Simulation summary

compound; symmetry; method; shear modulus [GPa]; Young's modulus [GPa]
YCu6Al6; Immm; r2SCAN; 85; 208
ZrGaAl2 intermetallic; P4/mmm, no. 123; PBEsol; 55; 142
NaRh3GeO8; R-3m; r2SCAN; 33; 82
Ca2GaO2(BO3); Ima2; r2SCAN; 67; 172
LiMg11Zn4Te16 (lithium magnesium zinc telluride); I-42m, no. 121; r2SCAN; 10; 28
MgAgAl intermetallic; Cmcm, no. 63; r2SCAN; 38; 99
Ni2SnO4; Fd-3m; r²SCAN+U+rVV10; 58; 158
PtGeS; Pca21, no. 29; r2SCAN; 86; 217
Al2CS; Pmc21, no. 26; r2SCAN; 72; 180
Zr6N; P-31m; r2SCAN; 57; 145
Ba12Zr9Mo2O36 (barium zirconium molybdenum oxide); R-3m, no. 166; r2SCAN; 73; 187
Tc3W3RbCsSb3Se3; P21/m, no. 11; r²SCAN+rVV10; 17; 44
Ba2Cu(AsO4)2; C2/m; r²SCAN+U; 22; 58
Ce2AsO2; P-3m1, no. 164; r2SCAN; 61; 154
Ir8Zn4GaSi3 (iridium zinc gallium silicide); P4/mmm, no. 123; r2SCAN; 87; 233
NiIn8Te6 (nickel indium telluride); Fm-3m, no. 225; r2SCAN; 12; 33
AuReO4; Cmcm; r2SCAN; 6; 16
AgBiO2 (silver bismuth oxide); R-3m, no. 166; r2SCAN; 19; 52
Ni2Ge2P; P21/m; r2SCAN; 63; 163
ScFe6Sn5Ge (scandium iron tin germanide); P-6m2, no. 187; r2SCAN; 66; 164
AgPt3F16 (silver platinum fluoride); P-1, no. 2; r2SCAN; 10; 27
NH4Cd2ClF4; Pnma; r2SCAN; 19; 50
Cd3Te2Br2; P-4m2, no. 115; r²SCAN+rVV10; 8; 22
Na2ScInS4 (sodium scandium indium sulfide); P2/m, no. 10; r2SCAN; 34; 85
monoclinic Cu2SiS3; -; r²SCAN+rVV10; 39; 103
Mg3V9O16 (magnesium vanadium oxide); P-4m2, no. 115; r2SCAN; 63; 171
hafnium diantimonide; P4/nmm, no. 129; r²SCAN+rVV10; 40; 106
KTlHg2S4 (potassium thallium mercury sulfide); I222, no. 23; r²SCAN+rVV10; 12; 32
Li2FeAlO4; Pc; r²SCAN+U; 49; 124
SrAl2Ge2; P-3m1; r2SCAN; 46; 110
Mn8Ir9Au5Al4 intermetallic; P4/mmm, no. 123; r2SCAN; 79; 206
CaK2Si4O10; P-1, no. 2; r²SCAN+rVV10; 24; 61